Simulation summary

Task: estimate the transition-state theory on rev-vdW-DF2//r2SCAN+rVV10 result for the reaction MoO2Cl2 → MoO2Cl* + Cl* at a full inhibitor layer of butyltrihydroxysilane (bound by Si(nBu)(OH)3 → SiC4H11O3* + ½ H2; 5.6 per nm²) on pristine (100) surface of TiN (A = 1.78 nm², P = 10 Pa) (remark: not checked against measurements; from a constrained structure, not a true saddle; its electronic state is in doubt; the final products' energy is unknown; with estimated vibrations).
Answer: common logarithm of the net per-site reaction rate in s⁻¹ at 250 °C, competition from other reactions ignored -55.4, common logarithm of the net per-site reaction rate in s⁻¹ at 400 °C, competition from other reactions ignored -43.5 and common logarithm of the net per-site reaction rate in s⁻¹ at 550 °C, competition from other reactions ignored -35.9

Task: estimate the transition-state theory on optB88-vdW//r2SCAN+rVV10 result for the reaction C4H12NSi* + H2O → C4H13NOSi + H* at a full inhibitor layer of bis(dimethylamino)dimethylsilane (bound by SiMe2(NMe2)2 + H* → SiC4H12N* + C2H7N; 2.0 per nm²) on (0001) surface of β-Si3N4 with 6.0 OH and 6.0 NH groups per square nanometre (A = 1.50 nm², P = 10 Pa) (remark: r2SCAN+rVV10 missed its lab check on layers' densities and losses; the slab has a lower form).
Answer: common logarithm of the net per-site reaction rate in s⁻¹ at 150 °C, competition from other reactions ignored -13.5, common logarithm of the net per-site reaction rate in s⁻¹ at 250 °C, competition from other reactions ignored -11.1, common logarithm of the net per-site reaction rate in s⁻¹ at 350 °C, competition from other reactions ignored -9.4 and common logarithm of the net per-site reaction rate in s⁻¹ at 450 °C, competition from other reactions ignored -8.2

Q: What does transition-state theory on ωB97M-V//r2SCAN+rVV10 give for the reaction Hf(NMe2)4 → HfC8H24N4(H)* (in which the surface's O-H bond parts, with what it took from the surface in brackets; Hf(NMe2)4 = tetrakis(dimethylamido)hafnium) at a full inhibitor layer of 1,2,4-triazole (bound by triazole + OH* → C2H2N3* + H2O; 4.2 per nm²), less one molecule per cell, on amorphous HfO2 with 6.7 OH/nm² (A = 1.19 nm², P = 10 Pa) (remark: not checked against measurements; one patch of a glass that a learned potential made; other bonds change too; the product can fall back, so it assumes a further step that takes 1 s; with estimated vibrations)?
A: The common logarithm of the net per-site reaction rate in s⁻¹ at 150 °C, competition from other reactions ignored is 1.5, the common logarithm of the net per-site reaction rate in s⁻¹ at 250 °C, competition from other reactions ignored is -2.7 and the common logarithm of the net per-site reaction rate in s⁻¹ at 350 °C, competition from other reactions ignored is -5.6.

Task: estimate the transition-state theory on rev-vdW-DF2//r2SCAN+rVV10 result for the reaction GeCl4 → GeCl3* + Cl* on bare Ge(100), with buckled dimers (p(2×2)) (1.28 nm² cell, gas at 10 Pa) (remark: this method missed its lab check on sticking probabilities; a lower path may exist).
Answer: common logarithm of the net per-site reaction rate in s⁻¹ at 150 °C, competition from other reactions ignored 2.0, common logarithm of the net per-site reaction rate in s⁻¹ at 250 °C, competition from other reactions ignored 1.7, common logarithm of the net per-site reaction rate in s⁻¹ at 350 °C, competition from other reactions ignored 1.5 and common logarithm of the net per-site reaction rate in s⁻¹ at 450 °C, competition from other reactions ignored 1.4

Q: What does transition-state theory on r2SCAN+rVV10 give for the reaction H2 → H* + H* (with one H going to the surface's O) on W(110), with half a layer of O in threefold hollows (2×1) (1.13 nm² cell, gas at 10 Pa) (remark: this method missed its lab check on barriers; a lower path may exist; the product can fall back, so it assumes a further step that takes 1 s; with estimated vibrations)?
A: The common logarithm of the net per-site reaction rate in s⁻¹ at 150 °C, competition from other reactions ignored is -8.7, the common logarithm of the net per-site reaction rate in s⁻¹ at 250 °C, competition from other reactions ignored is -9.0, the common logarithm of the net per-site reaction rate in s⁻¹ at 350 °C, competition from other reactions ignored is -9.3 and the common logarithm of the net per-site reaction rate in s⁻¹ at 450 °C, competition from other reactions ignored is -9.5.

Q: What does transition-state theory on r2SCAN+rVV10 give for the reaction O-[C3H9Si]* + Zr(NMe2)4 → O-Zr(NMe2)3* + [C3H9Si]NMe2 (Zr(NMe2)4 = tetrakis(dimethylamido)zirconium) at a full inhibitor layer of (dimethylamino)trimethylsilane (bound by SiMe3(NMe2) + H* → SiC3H9* + C2H7N; 2.8 per nm²) on amorphous SiO2 with 4.1 OH/nm² (A = 1.45 nm², P = 10 Pa) (remark: not checked against measurements; one patch of a glass that a learned potential made; the slab has a lower form; with estimated vibrations)?
A: The common logarithm of the net per-site reaction rate in s⁻¹ at 150 °C, competition from other reactions ignored is -25.0, the common logarithm of the net per-site reaction rate in s⁻¹ at 250 °C, competition from other reactions ignored is -21.4 and the common logarithm of the net per-site reaction rate in s⁻¹ at 350 °C, competition from other reactions ignored is -19.0.

Task: estimate the transition-state theory on rev-vdW-DF2//r2SCAN+rVV10 result for the reaction [C2H5O]* + HfCl4 → Cl* + [C2H5O]HfCl3* at a full inhibitor layer of ethanol (bound by EtOH → C2H5O* + ½ H2; 5.7 per nm²), less one molecule per cell, on pristine Ru(0001) (A = 1.57 nm², P = 10 Pa) (remark: not checked against measurements; an unconfirmed saddle; the separated products may be too high; with estimated vibrations).
Answer: common logarithm of the net per-site reaction rate in s⁻¹ at 150 °C, competition from other reactions ignored 4.1, common logarithm of the net per-site reaction rate in s⁻¹ at 250 °C, competition from other reactions ignored 4.0 and common logarithm of the net per-site reaction rate in s⁻¹ at 350 °C, competition from other reactions ignored 3.7

Q: What does transition-state theory on rev-vdW-DF2//r2SCAN+rVV10 give for the reaction [C2H5O]* + HfCl4 → Cl* + [C2H5O]HfCl3 at a full inhibitor layer of ethanol (bound by EtOH + OH* → C2H5O* + H2O; 4.1 per nm²), less one molecule per cell, on amorphous TiO2 with 4.1 OH per nm² (1.46 nm² cell, gas at 10 Pa) (remark: not checked against measurements; a higher saddle may lie on the way; in the adsorbed product the ligand only bridges to the surface; no saddle was found; one patch of a glass that a learned potential made; the product can fall back, so it assumes a further step that takes 1 s; the products lie above the transition state; with estimated vibrations)?
A: The common logarithm of the net per-site reaction rate in s⁻¹ at 150 °C, competition from other reactions ignored is 0.6, the common logarithm of the net per-site reaction rate in s⁻¹ at 250 °C, competition from other reactions ignored is 3.9 and the common logarithm of the net per-site reaction rate in s⁻¹ at 350 °C, competition from other reactions ignored is 4.1.

Q: What does transition-state theory on r2SCAN+rVV10 give for the reaction phenol → C6H5O* + H* (by C-H scission) on pristine Mo(110) (A = 1.12 nm², P = 10 Pa) (remark: this method missed its lab check on sticking probabilities; assumes that the H is carried off; with estimated vibrations)?
A: The common logarithm of the net per-site reaction rate in s⁻¹ at 150 °C, competition from other reactions ignored is 3.2, the common logarithm of the net per-site reaction rate in s⁻¹ at 250 °C, competition from other reactions ignored is 4.3, the common logarithm of the net per-site reaction rate in s⁻¹ at 350 °C, competition from other reactions ignored is 4.3 and the common logarithm of the net per-site reaction rate in s⁻¹ at 450 °C, competition from other reactions ignored is 4.3.

Task: estimate the transition-state theory on r2SCAN+rVV10 result for the reaction Si-H* + Ru(tmm)(CO)3 → Si-Ru(CO)3(tmm·H)* (Ru(tmm)(CO)3 = tricarbonyl(trimethylenemethane)ruthenium) at a full inhibitor layer of butylphosphonic acid (bound by BuPO3H2 + H* → PC4H10O3* + H2; 5.1 per nm²) on 2×1-reconstructed Si(100) with both atoms of each dimer terminated by one H apiece (A = 1.18 nm², P = 10 Pa) (remark: not checked against measurements; a surface atom is drawn up, over an unknown barrier; from a constrained structure, not a true saddle; its electronic state is in doubt; other bonds change too; the final products' energy is unknown; with estimated vibrations).
Answer: common logarithm of the net per-site reaction rate in s⁻¹ at 150 °C, competition from other reactions ignored -69.1, common logarithm of the net per-site reaction rate in s⁻¹ at 250 °C, competition from other reactions ignored -55.8 and common logarithm of the net per-site reaction rate in s⁻¹ at 350 °C, competition from other reactions ignored -46.7

Task: estimate the transition-state theory on rev-vdW-DF2//r2SCAN+rVV10 result for the reaction Mo(MeCp)(CO)2(NO) → C8H6MoNO3* + H* (by C-H scission; Mo(MeCp)(CO)2(NO) = dicarbonyl(methylcyclopentadienyl)(nitrosyl)molybdenum) on Cu2O(100) with 5.6 bridging OH per nm² (a model of copper's native oxide) (1.43 nm² cell, gas at 10 Pa) (remark: this method missed its lab check on sticking probabilities; a by-product's leaving isn't counted; a lower path may exist; the product can fall back, so it assumes a further step that takes 1 s; with estimated vibrations).
Answer: common logarithm of the net per-site reaction rate in s⁻¹ at 150 °C, competition from other reactions ignored -14.5, common logarithm of the net per-site reaction rate in s⁻¹ at 250 °C, competition from other reactions ignored -14.5, common logarithm of the net per-site reaction rate in s⁻¹ at 350 °C, competition from other reactions ignored -14.6 and common logarithm of the net per-site reaction rate in s⁻¹ at 450 °C, competition from other reactions ignored -14.6

Q: What does transition-state theory on r2SCAN+rVV10 give for the reaction SiMe3(NMe2) → SiMe3* + NMe2* (SiMe3(NMe2) = (dimethylamino)trimethylsilane) on pristine Cu(110) (A = 1.08 nm², P = 10 Pa) (remark: this method missed its lab check on sticking probabilities; a lower path may exist; the product can fall back, so it assumes a further step that takes 1 s; with estimated vibrations)?
A: The common logarithm of the net per-site reaction rate in s⁻¹ at 150 °C, competition from other reactions ignored is -4.8, the common logarithm of the net per-site reaction rate in s⁻¹ at 250 °C, competition from other reactions ignored is -4.2, the common logarithm of the net per-site reaction rate in s⁻¹ at 350 °C, competition from other reactions ignored is -5.9 and the common logarithm of the net per-site reaction rate in s⁻¹ at 450 °C, competition from other reactions ignored is -7.2.